First-principles data

At the GGA-PBEsol level, La3Tl3Se2STe3 in No. 8 (remark: doubtful) shows an electron effective mass m* of 1.08 m0.

According to r2SCAN+D3(BJ), ordered InSe0.5S0.5 in No. 10 has an electron effective mass m* of 0.14 m0.

At the r2SCAN+D3(BJ) level, Au2AsPS8 in No. 5 shows an electron effective mass m* of 0.96 m0.

At the rev-vdW-DF2 level, BaSn2Te3 in No. 164 shows an electron effective mass m* of 0.18 m0.

At the MVS level, Cs3TeO4Cl in No. 215 shows an electron effective mass m* of 0.70 m0.

At the GGA-PBEsol level, SbTaO4 in No. 36 shows an electron effective mass m* of 1.26 m0.

According to GGA-PBEsol, LiN3 in R-3m has an electron effective mass m* of 1.62 m0.

According to DFT-LDA, ordered Mg1.5Zn0.5SnO3 in No. 6 (remark: doubtful) has an electron effective mass m* of 0.66 m0.

According to DFT-LDA, Ba3Ca4O7 in Immm has an electron effective mass m* of 0.71 m0.

At the GGA-PBEsol level, NaInSTe in No. 9 shows an electron effective mass m* of 0.22 m0.

At the r²SCAN level, Mg2Nb2O7 in No. 12 shows an electron effective mass m* of 2.01 m0.

At the r2SCAN+D3(BJ) level, sodium azide (NaN3) in No. 140 shows an electron effective mass m* of 0.97 m0.

According to r2SCAN+D3(BJ), ordered In0.6Al0.4As in No. 44 has an electron effective mass m* of 0.07 m0.

At the r2SCAN+D3(BJ)-ATM level, RbCdLaF6 in No. 149 shows an electron effective mass m* of 0.65 m0.

According to r²SCAN, Cs2LaAgI6 in No. 164 has an electron effective mass m* of 1.16 m0.

At the mTASK level, SbAsS3 in No. 31 shows an electron effective mass m* of 0.66 m0.